{"formula": "O7 Si2 Sr3", "sg": "No. 139", "case": "treated as non-magnetic", "xc": "r²SCAN", "density [g/cm³]": 5.39, "cohesive energy of the solid [eV/atom]": 5.92}
{"formula": "Bi2 Pb3 Te6", "sg": "No. 166", "xc": "r2SCAN+rVV10", "density [g/cm³]": 7.86, "formation energy with respect to competing phases [meV per atom]": 3, "cohesive energy of the solid [eV/atom]": 3.04}
{"formula": "triplite-type Co₂(PO₄)F", "xc": "r2SCAN+U", "density [g/cm³]": 4.32, "formation energy with respect to competing phases [meV per atom]": -17}
{"formula": "Ba1 O4 Sn3", "sg": "No. 164", "xc": "r²SCAN", "density [g/cm³]": 4.94, "formation energy with respect to competing phases [meV per atom]": 216, "cohesive energy of the solid [eV/atom]": 4.57}
{"formula": "Mn6AlGe", "sg": "C2/m", "xc": "r²SCAN", "density [g/cm³]": 6.33, "formation energy with respect to competing phases [meV per atom]": 5, "cohesive energy of the solid [eV/atom]": 3.52, "DOS at the Fermi level [per eV per atom]": 0.64}
{"formula": "Ga1 O9 V3", "sg": "No. 15", "xc": "r2SCAN+U", "density [g/cm³]": 3.12, "formation energy with respect to competing phases [meV per atom]": 7}
{"formula": "B2 FeRh", "xc": "r²SCAN", "density [g/cm³]": 9.84, "formation energy with respect to competing phases [meV per atom]": -32, "cohesive energy of the solid [eV/atom]": 5.29, "DOS at the Fermi level [per eV per atom]": 0.86}
{"formula": "ordered Sc₀.₅In₀.₅N", "sg": "No. 26", "xc": "r²SCAN", "density [g/cm³]": 5.22, "formation energy with respect to competing phases [meV per atom]": 149, "cohesive energy of the solid [eV/atom]": 4.99}
{"formula": "Pt1 Ti2", "sg": "No. 139", "xc": "r²SCAN", "density [g/cm³]": 10.15, "formation energy with respect to competing phases [meV per atom]": 52, "cohesive energy of the solid [eV/atom]": 5.76, "DOS at the Fermi level [per eV per atom]": 0.52}
{"formula": "Mn2 Rh1", "sg": "No. 63", "xc": "r2SCAN+rVV10", "density [g/cm³]": 8.57, "formation energy with respect to competing phases [meV per atom]": -29, "cohesive energy of the solid [eV/atom]": 4.64, "DOS at the Fermi level [per eV per atom]": 0.45}
{"formula": "Al1 Cu2 Ga1 Te4", "sg": "No. 82", "xc": "r2SCAN+rVV10", "density [g/cm³]": 5.64, "formation energy with respect to competing phases [meV per atom]": 1, "cohesive energy of the solid [eV/atom]": 3.47}
{"formula": "Zn₂SiO₄-II", "experiment": "Zn2SiO4 (willemite, R-3): density = 4 g/cm³ (specific gravity of mineral)", "xc": "r²SCAN", "density [g/cm³]": 4.67, "formation energy with respect to competing phases [meV per atom]": 16, "cohesive energy of the solid [eV/atom]": 4.96}